First-principles data

Task: estimate the HSEsol result for Lu1 O7 Sc1 Si2 [C2, no. 5] (+3.6% biaxial strain in the (100) plane).
Answer: calculated band gap 6.4 eV

Task: estimate the PBE result for Cr3 O8 W1 [Cmmm, no. 65].
Answer: calculated band gap 0.0 eV

Q: What does LDA give for alpha-V$_2$O$_5$ [Pmmn, no. 59] (remark: doubtful: it relaxed to a cell whose proportions differ from the given one's by over 8%)?
A: The calculated band gap is 1.3 eV.
Measurements on it find a band gap of 2.3 eV.

Task: estimate the PBEsol result for F4 K1 Mg1 Na1 [I4mm, no. 107] (-2.4% biaxial strain in the (001) plane).
Answer: calculated band gap 6.3 eV

Q: What does PBE+D3(BJ) give for Bi1 Br1 Ga1 In1 [P6$_3$mc, no. 186] (remark: doubtful: the gap is so narrow that the bands may be crossed or inverted)?
A: The calculated band gap is 0.1 eV.

Task: estimate the PBEsol+SOC result for Mo2 Re1 Se8 W1 [Pmm2, no. 25] (on the lattice of WMo2ReS8).
Answer: calculated band gap 0.0 eV

Q: What does LAK give for Al1 As1 Ga2 P2 [P3m1, no. 156]?
A: The calculated band gap is 1.9 eV.

Task: estimate the LDA result for NiAs-type SnCu [P6$_3$/mmc, no. 194] (-1.5% uniaxial strain along [0001]).
Answer: calculated band gap 0.0 eV